Computed values

wurtzite AlSb (P63mc), interstitial Sb, in the growth that favours it most | r²SCAN+rVV10 with HSE06 band edges | E_form (EF at midgap): 2.94 eV
BaSrIrSi (#160) | r²SCAN+rVV10 | theoretical 1L band gap: 0.00 eV
diamond-cubic Ge, point defect Li_i | HSE06 (remark: shallow levels aren't counted) | only stable charge state: 1 e
SrCaSi (#62), point defect N_Si | r²SCAN with HSE06 band edges | no. of unpaired electrons for defect charge +1: 0.00 | no. of unpaired electrons for defect charge 0: 1
monoclinic Bi4Ti3O12, self-trapped hole (STH) | r2SCAN | self-trapping energy EST: 0.35 eV | energy level above the valence band maximum: 0.97 eV | lattice distortion energy: 0.62 eV
beta-SrCN2, point defect Li_i | r²SCAN with HSE06 band edges (remark: further charges may be stable) | no. of unpaired electrons for defect charge +1: 0.00 | no. of unpaired electrons for defect charge 0: 1
CaCu4P3 (#123), (001) facet, outermost layer a half-occupied layer of Ca, subsurface P | r2SCAN | outward shift δz of outer Ca atoms with respect to mid-slab: -0.22 Å
fluorite-type CaF2, O diffusing interstitially, charge state 0 | RPA+ on HSE06's orbitals (remark: this method missed its lab check) | migration energy for three-dimensional diffusion: 0.57 eV
body-centered cubic Tl, (110) facet, outermost layer Tl, subsurface Tl | r2SCAN | surface energy: 0.35 J/m2; vs experiment: Tl (phase not stated): mean surface energy = 0.562 J/m² (525 to 559 K)
bixbyite In2O3 (Ia-3), Mo on In's site | r2SCAN | (3+/2+) defect level above the top of the valence band: 1.06 eV | (2+/1+) defect level above the top of the valence band: 1.70 eV
FeNbTe2 (#14) | r²SCAN+rVV10 | single-layer total magnetization: 2 μB per formula unit | vertical distance between the top and bottom atoms of a layer: 4.55 Å | centre-to-centre layer separation in the crystal: 7.39 Å | nearest atom-pair distance across the interlayer gap: 3.94 Å
YO(OH) (#11), (10-1) facet, outermost layer H, subsurface O, from the bulk band edges | r2SCAN | ionization potential (IP): 5.74 eV
Y3Zr3CuTe2 (#189), (10-10) facet, outermost layer Y, subsurface Te | r2SCAN | outward shift δz of outer Y atoms with respect to mid-slab: -0.18 Å
(Ag0.125Cu0.875)2CdSiS4 (#31), random substitutional alloy | HSE06 | theoretical band gap with SOC: 2.28 eV | theoretical bowing parameter b of the energy gap: 0.24 eV
triclinic NbS3, point defect O_S, 2i site at (0.38, 0.38, 0.19), under the growth conditions most favorable for the defect | r²SCAN+rVV10 with HSE06 band edges | ΔEf(q = +2) with the Fermi energy at the VBM: 0.32 eV | ΔEf(q = +1) with the Fermi energy at the VBM: 0.65 eV | ΔEf(q = 0) with the Fermi energy at the VBM: 1.35 eV | ΔEf(q = -1) with the Fermi energy at the VBM: 2.27 eV | ΔEf(q = -2) with the Fermi energy at the VBM: 3.70 eV
Na2MgSi5O12 (P2/c), Li on Mg's site, in the growth that favours it most | r²SCAN with HSE06 band edges | ΔEf(q = 0) with the Fermi energy at the VBM: 1.36 eV | ΔEf(q = -1) with the Fermi energy at the VBM: 3.56 eV
La2NiRh2 (#64), (110) facet, outermost layer a half-occupied layer of Ni, subsurface LaRh | r2SCAN | average surface stress (fxx + fyy)/2 (positive in tension): 1.6 N/m
hexagonal La2O3 (P-3m1), Ge on La's site next to interstitial O | HSE06 (remark: the host may rearrange around Ge_La–O_i(-3)) | complex binding energy (Ge_La^{1-} + O_i^{2-} → (Ge_La-O_i)^{3-}, positive = bound): 0.59 eV
galena (PbS), point defect Va_Pb, in the growth environment that most promotes this defect | r²SCAN+rVV10 with HSE06 band edges | ΔEf(q = 0) with the Fermi energy at the VBM: 0.76 eV | ΔEf(q = -1) with the Fermi energy at the VBM: 0.77 eV | ΔEf(q = -2) with the Fermi energy at the VBM: 0.77 eV
Ba2Sc2(B2O5)(BO3)2 (C2/c), K on Ba's site, in the growth that favours it most | r²SCAN with HSE06 band edges (remark: further charges may be stable) | ΔEf(q = 0) with the Fermi energy at the VBM: 1.42 eV | ΔEf(q = -1) with the Fermi energy at the VBM: 2.60 eV
ordered CuGa0.5Al0.5Te2 (#82), self-trapped hole (STH) | r²SCAN+rVV10 (remark: no self-trapped carrier was found) | self-trapping energy EST: 0.00 eV
ordered Mg0.75Hg0.25Se (#215), point defect Va_Mg, in the growth environment that most promotes this defect | r²SCAN+rVV10 with HSE06 band edges | E_form (EF at midgap): 1.91 eV
L12 MnPt3 (Pm-3m), (111) surface, ending in MnPt3 over MnPt3 | r2SCAN | surface energy: 1.79 J/m2
CaMnSn (#129), (100) facet, outermost layer a half-occupied layer of CaMnSn, subsurface CaMnSn, from the bulk band edges | r2SCAN | ionization potential (IP): 3.77 eV
ScAl3 (#166), (0001) facet, outermost layer ScAl3, subsurface ScAl3 | r2SCAN | average surface stress (fxx + fyy)/2 (positive in tension): 2.3 N/m
4H-SiC, Va_C–Mg_Si | HSE06 | complex binding energy (Mg_Si^{1-} + Va_C^{2+} → (Mg_Si-Va_C)^{1+}, positive = bound): 2.54 eV | complex binding energy (Mg_Si^{2-} + Va_C^{2+} → (Mg_Si-Va_C)^{0}, positive = bound): 3.36 eV | complex binding energy (Mg_Si^{2-} + Va_C^{1+} → (Mg_Si-Va_C)^{1-}, positive = bound): 2.77 eV | complex binding energy (Mg_Si^{2-} + Va_C^{0} → (Mg_Si-Va_C)^{2-}, positive = bound): 1.66 eV
RhIn3 (#136), (111) facet, outermost layer 2 In, subsurface Rh and, on the other side, outermost layer In, subsurface 2 In | r2SCAN | average surface energy: 0.82 J/m2 | mean tensile surface stress τ (in-plane average): 1.4 N/m
Na2ZnS2 (Ibam), (110) surface, ending in Na over S, from the bulk band edges | r2SCAN | ionization potential (IP): 4.09 eV
K4Er3ScO8 (#166), point defect Er_K, Wyckoff site 3a, x = 0, y = 0, z = 0 | r²SCAN with HSE06 band edges (remark: further charges may be stable) | number of unpaired electrons outside 4f shells in charge state +2: 0.00 | number of unpaired electrons outside 4f shells in charge state +1: 1
CsSmZnTe3 (#63), (010) facet, outermost layer Cs, subsurface 2 Te | r²SCAN+rVV10 | outward shift δz of outer Cs atoms with respect to mid-slab: -0.36 Å
CdS (#186), point defect Ag_Cd, 2b site (1/3, 2/3, 0.83), under the growth conditions most favorable for the defect | r²SCAN+rVV10 with HSE06 band edges (remark: further charges may be stable) | E_form (EF at midgap): 0.70 eV
cryolite-type Na3AlH6, (10-1) facet, outermost layer H, subsurface H, H and Na3Al | r2SCAN | outward shift δz of outer H atoms with respect to mid-slab: -0.10 Å